Calculations on a neutral In-on-Zn antisite in InGaZnO4 [R3m] (28-atom cell, from the pure elements) with DFT (LDA) (remark: doubtful: it includes the strain energy of another functional's geometry) yield an energy of formation of 0.6 eV.

Calculations on a neutral Si-site vacancy (V_{Si}) (site 7 of 8) in HfTi2NbSi8 [Pm, #6] (24-atom supercell, referenced to the pure elements) with DFT (PBEsol) yield an energy of formation of 1.3 eV.

Calculations on a neutral Ge-site vacancy (V_{Ge}) in ordered Sn0.125Ge0.125Si0.75 [R3m, #160] (32-atom supercell, referenced to the pure elements) with PET-OMat-S (machine-learned potential) yield an energy of formation of 2.3 eV.

With DFT (PBEsol), we obtain for a neutral Si-site vacancy (V_{Si}) (site 2 of 3) in ZrTi3Si3Ge [Pm, #6] (32-atom supercell, referenced to the pure elements) an energy of formation of 2.6 eV.